Computed values

compound	case	functional	remark	result
α-AlF<sub>3</sub> (01-12) surface with one additional AlF<sub>3</sub> unit on it	ligand transfer F* + BBr3 → Br* + BFBr2, which hands Br to the added Al atom (originally bonded to 5 F), 1.92 nm² slab cell	HSE06-D3(BJ)//r2SCAN+rVV10	not checked against measurements	pre-reaction adsorption energy, negative for a bound state -0.73 eV; E<sub>rxn</sub>, isolated reactants to isolated products -0.37 eV; E(adsorbed products) − E(separated reactants) -1.05 eV; desorption energy of the volatile product 0.67 eV
reaction [Co(H<sub>2</sub>O)<sub>6</sub>]³⁺ + C<sub>3</sub>H<sub>4</sub>N<sub>2</sub> ⇌ [Co(C<sub>3</sub>H<sub>4</sub>N<sub>2</sub>)(H<sub>2</sub>O)<sub>5</sub>]³⁺ + H<sub>2</sub>O in aqueous solution	ligand, in any protonation state: pyrazole	PBE0-D3(BJ)/SMD//B3LYP-D4 with no outer waters	the same calculation in ωB97M-V/SMD missed its lab check; the method's mean absolute error on like measurements is 8.8 log units	log10 K<sub>assoc</sub> at T = 25 °C 8.0
La on Hf's site in a stack of orthorhombic Hf0.5Zr0.5O2 between W(001) electrodes	2.4 Å from the electrode's outer plane at interface 1, at a site bonded to 6 O, 7.5×10¹³ per cm²	PBEsol	one site in one model; includes another atom's leaving its site; not checked against measurements	E^f(E<sub>F</sub> = E<sub>F</sub>,electrode) with μ_La from dhcp La and μ_Hf from hcp Hf -0.84 eV
clean W(110) vs. a-Si<sub>3</sub>N<sub>4</sub> bearing 4.3 NH<sub>2</sub>/nm² and 4.3 NH/nm²	initial uptake of bis(tert-butylimido)bis(dimethylamido)molybdenum after the inhibitor aniline (100 Pa; a full layer wherever it stays), precursor supplied at 10 Pa	transition-state theory on optB88-vdW//r2SCAN+rVV10 (no better than guessing on published processes)	r2SCAN+rVV10 missed its lab check on sticking probabilities; first steps on ideal surfaces, not a film's selectivity; one patch of a glass that a learned potential made; the slab has a lower form; this approach missed its lab check on selectivity; uptake on W(110) is rough	log10 uptake rate on W(110) minus log10 uptake rate on Si<sub>3</sub>N<sub>4</sub> at 150 °C 2.7; log10 uptake rate on W(110) minus log10 uptake rate on Si<sub>3</sub>N<sub>4</sub> at 250 °C 2.4; log10 uptake rate on W(110) minus log10 uptake rate on Si<sub>3</sub>N<sub>4</sub> at 350 °C 1.8
ZrO<sub>2</sub>:Ca (Pca2₁, 3.12% cation-site substitution, 1.56% of O sites vacant for charge balance)	(111) film, +3% biaxial strain, one Zr<sub>31</sub>CaO<sub>63</sub> SQS, lowest-barrier unconstrained switching path found, 32 f.u.	r²SCAN	not checked against measurements	transition-state energy for polarization switching, relative to the initial polar state 9.7 meV per formula unit
parallel bilayer GaSe (lower)/SnS<sub>2</sub> (upper) under interlayer sliding (initial stacking AbbA BcA, final stacking AbbA CaB)	stacking sequence read from the bottom up, capital letters denote anions, lattice-matched by strain	r2SCAN+rVV10	not checked against measurements	lattice constant 3.704 Å; biaxial lattice strain on GaSe -1.26 %; biaxial lattice strain on SnS<sub>2</sub> 1.33 %; shift in the vacuum electrostatic potential step, Δ(V<sub>above</sub> − V<sub>below</sub>) 58.1 mV; 2D ferroelectric polarization (half the magnitude of the out-of-plane dipole change per area on switching) 0.257 pC/m; interlayer binding energy (in AbbA BcA stacking) 15.36 meV/Å²
S segregated at the fcc Rh Σ5 (310)[001] symmetric tilt GB	interstitial solute, areal density 4.38 nm⁻²	r²SCAN	the solute changed the boundary's structure	minimum S–Rh separation 2.27 Å; QTAIM (Bader) atomic charge of the S solute -0.37 e; additional expansion perpendicular to the boundary plane vs. the clean boundary 0.37 Å
gas-phase reaction Zn(nPr)Cl → ZnHCl + propene	-	transition-state theory on ωB97M(2)//PBE0-D3(BJ)	not checked against measurements	log10 k∞ (s⁻¹) at 200 °C -10.3; log10 k∞ (s⁻¹) at 300 °C -6.2; log10 k∞ (s⁻¹) at 400 °C -3.3
CO<sub>2</sub> adsorbate on a hydroxylated monoclinic HfO<sub>2</sub>(-111) surface with terminal and bridging OH coverages of 2.3 and 2.3 per nm², respectively	molecular adsorption, coverage 0.76 nm⁻²	HSE06-D3//r2SCAN+rVV10	not checked against measurements; at best metastable, as a reacted form is lower in r2SCAN+rVV10	electronic adsorption energy ΔE<sub>ads</sub>, exothermic negative -1.05 eV
Hf<sub>0.5</sub>Zr<sub>0.5</sub>O<sub>2</sub>:Ga (Pca2₁, 6.25% cation-site substitution, 1.56% of O sites vacant for charge balance)	-2% biaxial strain relative to the polar phase's (001) plane, lowest-energy orientation for this phase, one Hf<sub>15</sub>Zr<sub>15</sub>Ga<sub>2</sub>O<sub>63</sub> SQS cell	r2SCAN+rVV10	-	volume/cation 33.30 Å3; mean in-plane stress (tensile positive) -0.6 GPa
intermediate in the aqueous cleavage of the Si-O bond of Si(OH)3-OH by HF with H3O⁺	3 further explicit waters, etchant at 1 mol/L, its parts already together, associative path; at this point: adduct	B3LYP-D4/C-PCM	-	length of the Si–O bond to the leaving group 1.864 Å; silicon–fluorine distance in the new bond 1.701 Å; angle between the newly formed bond and the leaving-group bond 180 deg
S on the Ni site at the (110) twin boundary in MnP-type NiSi	2.94 solute atoms/nm²	r2SCAN + Landauer transport	this method missed its lab check on pure metals' clean boundaries; may not be converged	segregation-induced change in GB specific resistance 0.71 fΩ m²; RA 1.88 fΩ m²; mean electron reflectance 53.3 %; areal Landauer conductance 0.2829 ×10¹⁵ S/m²